compound & space group & functional & remark & energy of formation [eV per atom] \\
\hline
Hf$_4$CoSi & I422 & WC & doubtful: it includes the strain energy of another functional's geometry & -0.49 \\
Al3GaGeSb2Te & Cm & WC & doubtful: it includes the strain energy of another functional's geometry & -0.15 \\
CsKScBiTe4 & P2/m & LDA & - & -0.94 \\
Ni4AlAs3 & P-6m2 & PET-OMat-S (machine-learned potential) & - & -0.32 \\
HgPt$_3$Al$_8$ & Pm$\bar{3}$m & r²SCAN+rVV10 & - & -0.70 \\
Mn$_3$PtC & P$\bar{4}$m2 & MS-B86bl & - & -0.29 \\
ordered CsRb$_{0.5}$Na$_{1.5}$As & R$\bar{3}$m & GGA-PBEsol & - & -0.30 \\
ordered Mg$_{0.25}$Hg$_{0.25}$Zn$_{0.5}$S & I$\bar{4}$2m & PET-OMat-S (machine-learned potential) & - & -0.78 \\
BaSr$_2$Ga$_4$O$_9$ & R32 & vdW-DF-cx & doubtful: it includes the strain energy of another functional's geometry & -2.37 \\
NbMn4Cd & F-43m & LDA & doubtful & 0.04 \\
PdPt$_7$Si$_4$ & I$\bar{4}$2m & WC & - & -0.71 \\
MgBeSbH & P3m1 & HSE & - & -0.09 \\
Ba$_2$HfSe$_4$ & I4/mmm & r²SCAN & - & -2.04 \\
Ta4NiAl & I422 & LDA & - & -0.16 \\
Ca$_2$GdO$_3$ & P$\bar{3}$m1 & MACE-MPA-0 (machine-learned potential) & not the ground state & -3.03 \\
SrMgCu2As2 & P-3m1 & PET-OMat-S (machine-learned potential) & - & -0.58 \\
ordered AlP$_{0.6}$As$_{0.4}$ & R3m & LDA & - & -0.57 \\
CdSbP & C2 & r²SCAN & - & -0.07 \\
HfS$_2$ & Pbcn & GGA-PBEsol & - & -1.50 \\
ZrNb$_3$S$_8$ & P$\bar{3}$m1 & BEEF-vdW & - & -1.17 \\
Mn$_3$SnAs & P$\bar{4}$m2 & GGA-PBEsol & - & 0.27 \\
ScTiAu2 & Pmma & HSE & doubtful: the cell isn't fully relaxed & -0.61 \\
Cd$_3$Be$_2$SeTe$_4$ & I$\bar{4}$m2 & r²SCAN+rVV10 & - & -0.47 \\
SrNiAgGa & R3m & MACE-MPA-0 (machine-learned potential) & - & -0.28 \\
ReTe$_2$ & P6$_3$/mmc & TM & doubtful: it includes the strain energy of another functional's geometry & 0.15 \\
SrMg$_2$P$_2$ & I4/mmm & r²SCAN & - & -1.01 \\
ordered Zn$_{0.25}$Cd$_{0.75}$Te$_{0.75}$Se$_{0.25}$ & R3m & r²SCAN+D3(BJ) & - & -0.56 \\
Ga$_5$N$_2$As$_3$ & R3m & GGA-PBEsol & - & -0.09 \\
VCo$_3$Te$_4$ & P$\bar{4}$3m & PET-OMat-S (machine-learned potential) & - & -0.06 \\
Pt$_2$AgZn & Pmm2 & rMS-RPBEl & - & -0.18 \\
CoCuSn$_8$ & C222 & optPBE-vdW & - & 0.01 \\
PtAg$_2$ & I4/mmm & rMS-RPBEl & doubtful: it includes the strain energy of another functional's geometry & 0.03 \\